Computed values

Formula & Symmetry & Case & Method & Remark & Result \\
\hline
an adatom of F on free-standing monolayer PdS2 (pentagonal) & - & - & dielectric-dependent range-separated hybrid r²SCAN & such values missed their lab check & (+/0) defect level above the top of the valence band 1.08 eV; (+/0) defect level below the bottom of the conduction band 1.68 eV; (+1/0) charge transition level relative to the vacuum level -5.45 eV; (0/-) defect level above the top of the valence band 1.67 eV; (0/-) defect level below the bottom of the conduction band 1.09 eV; (0/-1) charge transition level relative to the vacuum level -4.86 eV \\
extra Mo atom in phosphosilicate glass with one P to eight Si & - & mean over cells' lowest sites & HSE06 on r²SCAN geometries & not checked against measurements; the glass is a bond-switching model; this method may prefer other sites & (2+/+) defect level above the top of the valence band 3.31 eV; (+/0) defect level above the top of the valence band 3.55 eV \\
HfO2 & Pca21 & Si on Hf's site next to interstitial O, in its lowest form at each charge & HSE06 & not checked against measurements & (0/2-) defect level above the top of the valence band 2.32 eV; linear pressure coefficient of ε(0/-2) − E$_{VBM}$ 12 meV/GPa; pressure dependence of the (0/-2) level depth below E$_{C}$, d(E$_{C}$ − E$_{T}$)/dP -4 meV/GPa \\
2H-Se$_{2}$W & - & $\mathrm{As_{i}}$ & DD-RSH-CAM & a charge may not be stable; a lower state may be missing; may be too deep; a less sure level; this method missed its lab check & (2+/0) defect level above the top of the valence band 0.13 eV; (2+/0) defect level below the bottom of the conduction band 1.38 eV \\
c-Si & - & $\mathrm{F_{i}}$-$\mathrm{F_{i}}$, in its lowest form at each charge & DD-r²SCAN & the pair may not be bound; one charge would lose its carrier to a band & (2+/0) defect level above the top of the valence band -0.07 eV; linear pressure coefficient of ε(+2/0) − E$_{VBM}$ -34 meV/GPa; pressure dependence of the (+2/0) level depth below E$_{C}$, d(E$_{C}$ − E$_{T}$)/dP 17 meV/GPa \\
an adatom of Pt on free-standing monolayer 2H-MoSe2 & - & - & r²SCAN+rVV10 & such values missed their lab check & (+/0) defect level above the top of the valence band -0.25 eV; (+/0) defect level below the bottom of the conduction band 1.82 eV; (+1/0) charge transition level relative to the vacuum level -5.83 eV; (0/-) defect level above the top of the valence band 1.81 eV; (0/-) defect level below the bottom of the conduction band -0.24 eV; (0/-1) charge transition level relative to the vacuum level -3.77 eV \\
Al$_{7}$InN$_{8}$ & Cm, no. 8 & $\mathrm{Hf_{In}}$, an ordered alloy & DD-RSH-CAM & spin-orbit coupling matters here, and is left out; less sure for a partly filled d or f shell; this method missed its lab check & (+/0) defect level above the top of the valence band 5.15 eV; (+/0) defect level below the bottom of the conduction band 0.08 eV \\
alpha-Al2O3 & R-3c & Sb on Al's site, net spin 0 μB at charge +2 and 1 μB at charge +1 & DD-r²SCAN & one charge is never the lowest (negative U) & (2+/+) defect level above the top of the valence band 5.58 eV; (2+/+) defect level below the bottom of the conduction band 4.57 eV \\